Task: estimate the DFT-r2SCAN result for Mo3PtCuN (P213).
Answer: interband contribution to ε2 at 0.5 eV 59, interband contribution to ε2 at 0.75 eV 63, interband contribution to ε2 at 1 eV 52, interband contribution to ε2 at 1.25 eV 51, interband contribution to ε2 at 1.5 eV 46 and interband contribution to ε2 at 2 eV 42

Q: What does DFT-r2SCAN give for Ni3AuAs8 (R-3)?
A: The interband contribution to ε2 at 0.5 eV is 19, the interband contribution to ε2 at 0.75 eV is 26, the interband contribution to ε2 at 1 eV is 22, the interband contribution to ε2 at 1.25 eV is 31, the interband contribution to ε2 at 1.5 eV is 36 and the interband contribution to ε2 at 2 eV is 37.

Q: What does DFT-r2SCAN give for orthorhombic Rh2InSn2 (#59)?
A: The interband contribution to ε2 at 0.5 eV is 43, the interband contribution to ε2 at 0.75 eV is 34, the interband contribution to ε2 at 1 eV is 29, the interband contribution to ε2 at 1.25 eV is 27, the interband contribution to ε2 at 1.5 eV is 25 and the interband contribution to ε2 at 2 eV is 16.

Task: estimate the DFT-r2SCAN result for tetragonal EuNiAl4Si2 (#123).
Answer: interband contribution to ε2 at 0.5 eV 34, interband contribution to ε2 at 0.75 eV 28, interband contribution to ε2 at 1 eV 24, interband contribution to ε2 at 1.25 eV 24, interband contribution to ε2 at 1.5 eV 22 and interband contribution to ε2 at 2 eV 22

Task: estimate the DFT-r2SCAN result for hexagonal Zr3Ru3Ge2Si (#189).
Answer: interband contribution to ε2 at 3 eV 22 and interband contribution to ε2 at 5 eV 10

Q: What does r2SCAN+rVV10 give for trigonal Rb3Ag2PdCl9 (#164)?
A: The interband contribution to ε2 at 3 eV is 0.75 and the interband contribution to ε2 at 5 eV is 0.51.

Task: estimate the DFT-r2SCAN result for CuGa5 (Cmmm).
Answer: interband contribution to ε2 at 0.5 eV 93, interband contribution to ε2 at 0.75 eV 82, interband contribution to ε2 at 1 eV 65, interband contribution to ε2 at 1.25 eV 54, interband contribution to ε2 at 1.5 eV 37 and interband contribution to ε2 at 2 eV 26

Q: What does DFT-r2SCAN give for Sc6Sn2B (Fm-3m)?
A: The interband contribution to ε2 at 3 eV is 12 and the interband contribution to ε2 at 5 eV is 11.

Q: What does DFT-r2SCAN give for rhombohedral BaCaMg2In4 (#166)?
A: The interband contribution to ε2 at 0.5 eV is 43, the interband contribution to ε2 at 0.75 eV is 41, the interband contribution to ε2 at 1 eV is 45, the interband contribution to ε2 at 1.25 eV is 45, the interband contribution to ε2 at 1.5 eV is 37 and the interband contribution to ε2 at 2 eV is 27.

Task: estimate the DFT-r2SCAN result for monoclinic Ba2Mg6In (#12).
Answer: interband contribution to ε2 at 0.5 eV 85, interband contribution to ε2 at 0.75 eV 60, interband contribution to ε2 at 1 eV 38, interband contribution to ε2 at 1.25 eV 30, interband contribution to ε2 at 1.5 eV 22 and interband contribution to ε2 at 2 eV 16

Task: estimate the DFT-r2SCAN result for hexagonal Ta2Co3P (#194).
Answer: interband contribution to ε2 at 3 eV 20 and interband contribution to ε2 at 5 eV 12

Q: What does r2SCAN+rVV10 give for orthorhombic BaZr2Se4 (#63)?
A: The interband contribution to ε2 at 0.5 eV is 22, the interband contribution to ε2 at 0.75 eV is 8.8, the interband contribution to ε2 at 1 eV is 4.6, the interband contribution to ε2 at 1.25 eV is 4.3, the interband contribution to ε2 at 1.5 eV is 5.2 and the interband contribution to ε2 at 2 eV is 7.0.

Q: What does DFT-r2SCAN give for tetragonal Ba2Pt3InGa4 (#115)?
A: The interband contribution to ε2 at 0.5 eV is 61, the interband contribution to ε2 at 0.75 eV is 44, the interband contribution to ε2 at 1 eV is 33, the interband contribution to ε2 at 1.25 eV is 27, the interband contribution to ε2 at 1.5 eV is 23 and the interband contribution to ε2 at 2 eV is 16.

Q: What does DFT-r2SCAN give for orthorhombic Y2NiRuZn (#44)?
A: The interband contribution to ε2 at 0.5 eV is 65, the interband contribution to ε2 at 0.75 eV is 51, the interband contribution to ε2 at 1 eV is 35, the interband contribution to ε2 at 1.25 eV is 27, the interband contribution to ε2 at 1.5 eV is 20 and the interband contribution to ε2 at 2 eV is 18.

Q: What does DFT-r2SCAN give for tetragonal Rh2PdGe2 (#127)?
A: The interband contribution to ε2 at 0.5 eV is 41, the interband contribution to ε2 at 0.75 eV is 34, the interband contribution to ε2 at 1 eV is 33, the interband contribution to ε2 at 1.25 eV is 32, the interband contribution to ε2 at 1.5 eV is 24 and the interband contribution to ε2 at 2 eV is 12.

Task: estimate the DFT-r2SCAN result for tetragonal LaMgMnGe2 (#119).
Answer: interband contribution to ε2 at 3 eV 13 and interband contribution to ε2 at 5 eV 9.5